compound  system  theory  remark  result
amorphous oxide with a metal composition of In:Ga:Zn = 1:3:2  O atom (neighbours Ga at 1.91 Å (which has 4 O), Zn at 1.96 Å (4 O), Zn at 2.11 Å (4 O), In at 2.20 Å (5 O); 2.18 Å from the defect) at an O vacancy (charge +2; the missing O was bonded to 3 Ga and 1 Zn; nearest metals Ga at 2.1 Å, Ga at 2.3 Å, Ga at 2.3 Å, Zn at 2.4 Å and Ga at 3.0 Å)  r²SCAN with half a core hole  such values missed their lab check; a learned potential made the glass  change in oxygen K-edge X-ray absorption onset energy from that of the same atom without the defect 0.08 eV; change in oxygen K-edge X-ray absorption centroid energy from that of the same atom without the defect -0.26 eV
amorphous oxide with a metal composition of In:Ga:Zn = 2:3:1  O atom (neighbours Ga at 1.82 Å (which has 4 O), Ga at 1.88 Å (4 O), In at 2.23 Å (6 O); 1.76 Å from the defect) at an O vacancy (charge +2; the missing O was bonded to 1 In and 2 Ga; nearest metals Ga at 1.9 Å, Ga at 2.3 Å, In at 2.5 Å, In at 3.0 Å and Ga at 3.2 Å)  r²SCAN with half a core hole  such values missed their lab check; a learned potential made the glass  change in oxygen K-edge X-ray absorption onset energy from that of the same atom without the defect 0.26 eV; change in oxygen K-edge X-ray absorption centroid energy from that of the same atom without the defect -0.39 eV
indium gallium oxide (amorphous, 1 In per 2 Ga)  O atom (neighbours Ga at 2.02 Å (which has 4 O), In at 2.10 Å (5 O), Ga at 2.20 Å (5 O), In at 2.23 Å (5 O); 2.4 Å from the defect) at an O vacancy (charge 0; the missing O was bonded to 3 In and 1 Ga; nearest metals Ga at 1.8 Å, In at 2.0 Å, In at 2.0 Å, In at 2.8 Å and In at 3.6 Å)  r²SCAN with a full core hole  such values missed their lab check; a learned potential made the glass  change in oxygen K-edge X-ray absorption onset energy from that of the same atom without the defect -0.43 eV; change in oxygen K-edge X-ray absorption centroid energy from that of the same atom without the defect -0.36 eV
indium gallium oxide (amorphous, 1 In per 5 Ga)  O atom (neighbours Ga at 1.86 Å (which has 4 O), Ga at 1.92 Å (3 O), Ga at 1.98 Å (5 O); 2.4 Å from the defect) at an O vacancy (charge 0; the missing O was bonded to 1 In and 2 Ga; nearest metals In at 1.4 Å, Ga at 1.5 Å, Ga at 2.5 Å, In at 3.4 Å and Ga at 3.6 Å)  r²SCAN with a full core hole  such values missed their lab check; a learned potential made the glass  change in oxygen K-edge X-ray absorption onset energy from that of the same atom without the defect 0.06 eV; change in oxygen K-edge X-ray absorption centroid energy from that of the same atom without the defect -0.05 eV
amorphous oxide with a metal composition of In:Ga:Zn = 1:4:1  O atom (of a hydroxyl; neighbours Ga at 1.86 Å (which has 4 O), Zn at 2.02 Å (5 O); H at 0.969 Å; 0.97 Å from the defect) at interstitial H (charge +1; as a hydroxyl; nearest metals Ga at 2.3 Å, Zn at 2.5 Å, Ga at 2.5 Å, Ga at 2.5 Å and Zn at 2.8 Å)  r²SCAN with half a core hole  such values missed their lab check; a learned potential made the glass  change in oxygen K-edge X-ray absorption onset energy from that of the same atom without the defect 1.88 eV; change in oxygen K-edge X-ray absorption centroid energy from that of the same atom without the defect 0.86 eV
In2O3 in the amorphous phase  O atom (neighbours In at 2.08 Å (which has 5 O), In at 2.16 Å (5 O), In at 2.23 Å (5 O), In at 2.24 Å (4 O); 2.61 Å from the defect) at an O vacancy (charge 0; the missing O was bonded to 4 In; nearest metals In at 1.7 Å, In at 2.0 Å, In at 2.3 Å, In at 2.7 Å and In at 3.4 Å)  r²SCAN with half a core hole  such values missed their lab check; a learned potential made the glass  change in oxygen K-edge X-ray absorption onset energy from that of the same atom without the defect -0.17 eV; change in oxygen K-edge X-ray absorption centroid energy from that of the same atom without the defect 0.05 eV
indium zinc oxide (amorphous, 1 In per 5 Zn)  O atom (of a hydroxyl; neighbours Zn at 1.97 Å (which has 5 O), Zn at 2.05 Å (5 O), Zn at 2.09 Å (5 O); H at 0.969 Å; 0.97 Å from the defect) at interstitial H (charge +1; as a hydroxyl; nearest metals Zn at 2.4 Å, Zn at 2.5 Å, Zn at 2.5 Å, Zn at 2.6 Å and Zn at 2.6 Å)  r²SCAN with a full core hole  such values missed their lab check; a learned potential made the glass; includes a lasting rearrangement of the glass  change in oxygen K-edge X-ray absorption onset energy from that of the same atom without the defect 1.25 eV; change in oxygen K-edge X-ray absorption centroid energy from that of the same atom without the defect 1.27 eV
indium zinc oxide (amorphous, 5 In per 1 Zn)  O atom (neighbours In at 2.08 Å (which has 5 O), In at 2.09 Å (5 O), Zn at 2.18 Å (5 O), In at 2.38 Å (5 O); 1.88 Å from the defect) at an O vacancy (charge +2; the missing O was bonded to 2 In and 1 Zn; nearest metals Zn at 2.3 Å, In at 2.3 Å, In at 2.5 Å, Zn at 3.0 Å and Zn at 3.1 Å)  r²SCAN with a full core hole  such values missed their lab check; a learned potential made the glass  change in oxygen K-edge X-ray absorption onset energy from that of the same atom without the defect 0.45 eV; change in oxygen K-edge X-ray absorption centroid energy from that of the same atom without the defect -0.16 eV
amorphous oxide with a metal composition of In:Ga:Zn = 2:1:2  O atom (neighbours Ga at 1.93 Å (which has 3 O), In at 2.06 Å (5 O), In at 2.08 Å (4 O); 2.99 Å from the defect) at an O vacancy (charge 0; the missing O was bonded to 1 In, 1 Ga and 1 Zn; nearest metals Ga at 1.7 Å, Zn at 1.8 Å, Zn at 2.6 Å, In at 2.9 Å and Ga at 3.7 Å)  LAK with a full core hole on r²SCAN geometries  such values missed their lab check; a learned potential made the glass  change in oxygen K-edge X-ray absorption onset energy from that of the same atom without the defect -0.91 eV; change in oxygen K-edge X-ray absorption centroid energy from that of the same atom without the defect 0.02 eV
a-InGaZnO4 at a low density of 4.75 g/cm³  O atom (neighbours Ga at 1.83 Å (which has 4 O), Ga at 1.93 Å (5 O), Ga at 1.99 Å (5 O); 2.71 Å from the defect) at an O vacancy (charge +2; the missing O was bonded to 1 In and 2 Ga; nearest metals In at 2.0 Å, Ga at 2.7 Å, Ga at 3.0 Å, Ga at 3.2 Å and Ga at 3.7 Å)  LAK with a full core hole on r²SCAN geometries  such values missed their lab check; a learned potential made the glass; includes a lasting rearrangement of the glass  change in oxygen K-edge X-ray absorption onset energy from that of the same atom without the defect -0.67 eV; change in oxygen K-edge X-ray absorption centroid energy from that of the same atom without the defect 0.13 eV
amorphous oxide with a metal composition of In:Ga:Zn = 2:1:3  O atom (of those within 4 Å) whose 1s level changes most at an O vacancy (charge 0)  r²SCAN with a full core hole  such values missed their lab check; a learned potential made the glass; some sites may ionize in a larger cell; some sites include a lasting rearrangement of the glass  O K-edge onset shift relative to the same atom without the defect, averaged over the 3 sites bonded to 2 In and 1 Ga -0.24 eV; O K-edge onset shift relative to the same atom without the defect, averaged over the 4 sites bonded to 2 In and 2 Zn -0.56 eV; per-atom defect-induced shift of the O K-edge onset, averaged over the 5 O sites coordinated by 1 In, 1 Ga and 2 Zn -0.18 eV; O K-edge absorption centroid shift relative to the same atom without the defect, averaged over 27 sites -0.08 eV; O K-edge XANES centroid shift vs. the same atom without the defect (min of 27 sites) -0.46 eV; shift in the centre of gravity of the O K-edge absorption with respect to the same atom in the absence of the defect, maximum across 27 sites 0.13 eV
gallium zinc oxide (amorphous, 2 Ga per 1 Zn)  O atom (neighbours Ga at 1.85 Å (which has 4 O), Ga at 1.92 Å (4 O), Zn at 1.95 Å (3 O); 1.98 Å from the defect) at an O vacancy (charge +2; the missing O was bonded to 2 Ga and 1 Zn; nearest metals Ga at 2.3 Å, Zn at 2.3 Å, Ga at 2.4 Å, Ga at 3.1 Å and Ga at 3.4 Å)  r²SCAN with half a core hole  such values missed their lab check; a learned potential made the glass  change in oxygen K-edge X-ray absorption onset energy from that of the same atom without the defect 0.32 eV; change in oxygen K-edge X-ray absorption centroid energy from that of the same atom without the defect -0.18 eV
amorphous oxide with a metal composition of In:Ga:Zn = 1:1:2  O atom (neighbours Ga at 1.93 Å (which has 3 O), Zn at 1.96 Å (4 O), In at 2.13 Å (5 O), Zn at 2.25 Å (5 O); 3.06 Å from the defect) at an O vacancy (charge 0; the missing O was bonded to 2 Ga and 1 Zn; nearest metals Ga at 1.5 Å, Ga at 1.7 Å, Zn at 2.0 Å, Zn at 3.5 Å and Ga at 3.6 Å)  r²SCAN with a full core hole  such values missed their lab check; a learned potential made the glass  change in oxygen K-edge X-ray absorption onset energy from that of the same atom without the defect -0.59 eV; change in oxygen K-edge X-ray absorption centroid energy from that of the same atom without the defect 0.09 eV
gallium zinc oxide (amorphous, 1 Ga per 2 Zn)  O atom (neighbours Ga at 1.86 Å (which has 4 O), Ga at 1.91 Å (4 O), Zn at 2.05 Å (4 O), Zn at 2.05 Å (4 O); 3.43 Å from the defect) at an O vacancy (charge +2; the missing O was bonded to 1 Ga and 2 Zn; nearest metals Zn at 2.5 Å, Zn at 2.5 Å, Ga at 2.9 Å, Ga at 3.1 Å and Ga at 3.4 Å)  r²SCAN with half a core hole  such values missed their lab check; a learned potential made the glass; includes a lasting rearrangement of the glass  change in oxygen K-edge X-ray absorption onset energy from that of the same atom without the defect 0.11 eV; change in oxygen K-edge X-ray absorption centroid energy from that of the same atom without the defect 0.16 eV
amorphous In-Ga-Zn oxide (In:Ga:Zn = 2:1:1)  O atom (of a hydroxyl; neighbours Ga at 1.87 Å (which has 4 O), In at 2.17 Å (6 O); H at 0.983 Å; 0.98 Å from the defect) at interstitial H (charge +1; as a hydroxyl; nearest metals Ga at 2.3 Å, In at 2.6 Å, In at 2.8 Å, Ga at 3.1 Å and In at 3.2 Å)  LAK with a full core hole on r²SCAN geometries  such values missed their lab check; a learned potential made the glass; includes a lasting rearrangement of the glass  change in oxygen K-edge X-ray absorption onset energy from that of the same atom without the defect 2.71 eV; change in oxygen K-edge X-ray absorption centroid energy from that of the same atom without the defect 1.02 eV
amorphous Ga-Zn oxide (Ga:Zn = 1:1)  O atom (neighbours Ga at 1.83 Å (which has 4 O), Zn at 1.92 Å (4 O), Zn at 2.00 Å (3 O); 3.23 Å from the defect) at an O vacancy (charge 0; the missing O was bonded to 4 Zn; nearest metals Zn at 1.8 Å, Zn at 1.8 Å, Zn at 1.9 Å, Zn at 3.0 Å and Ga at 3.3 Å)  r²SCAN with a full core hole  such values missed their lab check; a learned potential made the glass  change in oxygen K-edge X-ray absorption onset energy from that of the same atom without the defect -0.70 eV; change in oxygen K-edge X-ray absorption centroid energy from that of the same atom without the defect 0.04 eV